First-principles data

Task: estimate the DFT-r2SCAN result for ZrSnTe in P4/nmm.
Answer: net moment 0.00 μB per atom

Q: What does DFT-r2SCAN give for Ta2Re2C2N in P63/mmc?
A: The net moment is 0.00 μB per atom.

Q: What does r²SCAN+rVV10 give for RbTi$_{10}$O$_{3}$N$_{8}$ in R$\bar{3}$m?
A: The net moment is 0.00 μB per atom.

Task: estimate the DFT-r2SCAN result for YAgO2 in R-3m.
Answer: net moment 0.00 μB per atom

Q: What does DFT-PBEsol give for RhInSn in F$\bar{4}$3m?
A: The net moment is 0.00 μB per atom.

Q: What does DFT-r2SCAN give for Zr$_{9}$Be$_{8}$PbSi$_{8}$Bi in P$\bar{3}$m1?
A: The net moment is 0.00 μB per atom.

Q: What does DFT-r2SCAN give for LaMoO$_{5}$ in P2$_{1}$/c?
A: The net moment is 0.00 μB per atom.

Q: What does r²SCANh give for Ga$_{15}$AlSn$_{7}$SiO$_{40}$ in Pm?
A: The net moment is 0.00 μB per atom.

Task: estimate the DFT-r2SCAN result for Sc2ZrWOs4 in P4/mmm.
Answer: net moment 0.00 μB per atom

Q: What does DFT-r2SCAN give for SrRuIn$_{4}$ in Pmma?
A: The net moment is 0.00 μB per atom.

Q: What does DFT-r2SCAN give for ZrTa$_{2}$SnC$_{2}$ in R$\bar{3}$m?
A: The net moment is 0.00 μB per atom.

Q: What does r²SCAN+rVV10 give for Nb$_{5}$SbSe$_{3}$ in Cm?
A: The net moment is 0.00 μB per atom.